{"compound": "tetragonal ordered CuIn0.5Ga0.5Se2", "space_group": "I-42m, tetragonal", "method": "r2SCAN", "cell length a [Å]": 5.708, "c lattice constant [Å]": 11.36, "mass density [g/cm³]": 5.632, "avg. NN distance rNN [Å]": 2.441}
{"compound": "rhombohedral InAlO3", "space_group": "R3c, rhombohedral", "method": "r2SCAN", "cell length a [Å]": 5.141, "c lattice constant [Å]": 13.33, "mass density [g/cm³]": 6.196, "avg. NN distance rNN [Å]": 1.929}
{"compound": "monoclinic ordered Hf0.5Ti0.5Se2", "space_group": "P2/m, monoclinic", "system": "-1% (100) biaxial strain", "method": "r²SCAN+D3(BJ)", "cell length a [Å]": 6.143, "cell parameter along the b axis [Å]": 3.617, "c lattice constant [Å]": 6.264, "mass density [g/cm³]": 6.471, "avg. NN distance rNN [Å]": 2.578, "shortest Ti–neighbor distance in the first coordination shell [Å]": 2.565}
{"compound": "hexagonal HfTe2", "space_group": "P6_3mc, hexagonal", "system": "external pressure of 4.5 GPa", "method": "r²SCAN+D3(BJ)", "cell length a [Å]": 3.848, "c lattice constant [Å]": 12.97, "mass density [g/cm³]": 8.660, "avg. NN distance rNN [Å]": 2.838, "shortest Hf–neighbor distance in the first coordination shell [Å]": 2.835, "distance from Hf to its farthest first-shell neighbor [Å]": 2.845}
{"compound": "trigonal SrZnCdF6", "space_group": "P312, trigonal", "system": "+2% (0001) biaxial strain", "method": "r2SCAN", "cell length a [Å]": 5.673, "c lattice constant [Å]": 4.988, "mass density [g/cm³]": 4.531, "avg. NN distance rNN [Å]": 2.113, "shortest F–neighbor distance in the first coordination shell [Å]": 2.047, "distance from F to its farthest first-shell neighbor [Å]": 2.450}
{"compound": "orthorhombic ordered ScP0.25As0.75", "space_group": "Cmmm, orthorhombic", "system": "+3% axial strain in the [010] direction", "method": "r2SCAN", "cell length a [Å]": 7.658, "cell parameter along the b axis [Å]": 11.20, "c lattice constant [Å]": 3.824, "mass density [g/cm³]": 4.410, "avg. NN distance rNN [Å]": 2.699, "shortest As–neighbor distance in the first coordination shell [Å]": 2.706}
{"compound": "trigonal GaAlBAs3", "space_group": "P3m1, trigonal", "system": "external pressure of 5 GPa", "method": "r2SCAN", "cell length a [Å]": 3.735, "c lattice constant [Å]": 9.336, "mass density [g/cm³]": 4.893, "avg. NN distance rNN [Å]": 2.234, "shortest Al–neighbor distance in the first coordination shell [Å]": 2.350, "distance from Al to its farthest first-shell neighbor [Å]": 2.392}
{"compound": "orthorhombic BaAgP", "space_group": "Cmcm, orthorhombic", "method": "HSE06", "cell length a [Å]": 4.507, "cell parameter along the b axis [Å]": 7.807, "c lattice constant [Å]": 8.930, "mass density [g/cm³]": 5.838, "avg. NN distance rNN [Å]": 2.877, "mean nearest-neighbour (NN) distance of silver for a coordination number of 3 [Å]": 2.602}
{"compound": "tetragonal B3N2P", "space_group": "I-4m2, tetragonal", "system": "external pressure of 10 GPa", "method": "r2SCAN", "cell length a [Å]": 2.752, "c lattice constant [Å]": 11.74, "mass density [g/cm³]": 3.414, "avg. NN distance rNN [Å]": 1.656, "shortest N–neighbor distance in the first coordination shell [Å]": 1.617, "distance from N to its farthest first-shell neighbor [Å]": 1.621}
{"compound": "cubic TiIrCuGa", "space_group": "F-43m, cubic", "method": "r2SCAN", "cell length a [Å]": 6.067, "mass density [g/cm³]": 11.10, "avg. NN distance rNN [Å]": 2.627}
{"compound": "RhAg4", "space_group": "I4/m", "system": "-1.2% uniaxial strain along [001]", "method": "r2SCAN", "cell length a [Å]": 6.394, "c lattice constant [Å]": 4.021, "mass density [g/cm³]": 10.79, "avg. NN distance rNN [Å]": 2.833, "shortest Rh–neighbor distance in the first coordination shell [Å]": 2.843, "distance from Rh to its farthest first-shell neighbor [Å]": 2.858}
{"compound": "FeSi-type RhSn", "method": "r2SCAN", "cell length a [Å]": 5.154, "mass density [g/cm³]": 10.75, "avg. NN distance rNN [Å]": 2.694, "measured": "a = 5.13 Å (FeSi type)"}
{"compound": "Au3Cu", "space_group": "I4/mmm", "method": "r2SCAN", "cell length a [Å]": 4.002, "c lattice constant [Å]": 8.067, "mass density [g/cm³]": 16.82, "avg. NN distance rNN [Å]": 2.830}
{"compound": "monoclinic ZrSnS4", "space_group": "P2/m, monoclinic", "method": "r²SCAN+D3(BJ)", "cell length a [Å]": 5.903, "cell parameter along the b axis [Å]": 3.654, "c lattice constant [Å]": 6.415, "mass density [g/cm³]": 4.061, "avg. NN distance rNN [Å]": 2.554, "mean nearest-neighbour (NN) distance of zirconium for a coordination number of 6 [Å]": 2.577}
{"compound": "rhombohedral CaLa2ZrO6", "space_group": "R3, rhombohedral", "method": "r2SCAN", "cell length a [Å]": 5.932, "c lattice constant [Å]": 14.76, "mass density [g/cm³]": 5.594, "avg. NN distance rNN [Å]": 2.181}
{"compound": "WO3", "space_group": "Pbcn", "system": "+1% uniaxial strain along [100]", "method": "HSE06", "cell length a [Å]": 7.644, "cell parameter along the b axis [Å]": 7.690, "c lattice constant [Å]": 7.477, "mass density [g/cm³]": 7.006, "avg. NN distance rNN [Å]": 1.778, "shortest W–neighbor distance in the first coordination shell [Å]": 1.763, "measured": "unstrained WO3 (rhombic, Pbcn): density = 7.16 g/cm³"}
{"compound": "trigonal Na2BaS2", "space_group": "P-3m1, trigonal", "method": "r2SCAN", "cell length a [Å]": 4.571, "c lattice constant [Å]": 7.450, "mass density [g/cm³]": 3.047, "avg. NN distance rNN [Å]": 2.891}
{"compound": "tetragonal VW", "space_group": "P4/nmm, tetragonal", "method": "r2SCAN", "cell length a [Å]": 3.082, "c lattice constant [Å]": 6.121, "mass density [g/cm³]": 13.41, "avg. NN distance rNN [Å]": 2.645}
{"compound": "trigonal NbWSe3Te", "space_group": "P3m1, trigonal", "method": "r²SCAN+D3(BJ)", "cell length a [Å]": 3.424, "c lattice constant [Å]": 13.30, "mass density [g/cm³]": 7.888, "avg. NN distance rNN [Å]": 2.596}
{"compound": "half-Heusler ScAuSn", "space_group": "F-43m", "method": "r2SCAN", "cell length a [Å]": 6.469, "mass density [g/cm³]": 8.847, "avg. NN distance rNN [Å]": 2.801, "measured": "a = 6.419 Å (MgAgAs type)"}
{"compound": "Al4N3P", "space_group": "P3m1", "system": "at 9 GPa", "method": "r2SCAN", "cell length a [Å]": 3.214, "c lattice constant [Å]": 10.59, "mass density [g/cm³]": 3.170, "avg. NN distance rNN [Å]": 1.916, "shortest Al–neighbor distance in the first coordination shell [Å]": 1.870, "distance from Al to its farthest first-shell neighbor [Å]": 1.926}
{"compound": "monoclinic TlSbF6", "space_group": "C2/m, monoclinic", "system": "+1% (001) biaxial strain", "method": "PBEsol", "cell length a [Å]": 8.434, "cell parameter along the b axis [Å]": 7.063, "c lattice constant [Å]": 5.782, "mass density [g/cm³]": 4.639, "avg. NN distance rNN [Å]": 2.020, "shortest Sb–neighbor distance in the first coordination shell [Å]": 1.906}
{"compound": "tetragonal ZrPt2Ni", "space_group": "P4/mmm, tetragonal", "method": "r2SCAN", "cell length a [Å]": 3.951, "c lattice constant [Å]": 3.902, "mass density [g/cm³]": 14.72, "avg. NN distance rNN [Å]": 2.777}
{"compound": "InGa2P3", "space_group": "P63mc", "method": "r2SCAN", "cell length a [Å]": 3.946, "c lattice constant [Å]": 19.61, "mass density [g/cm³]": 4.359, "avg. NN distance rNN [Å]": 2.392}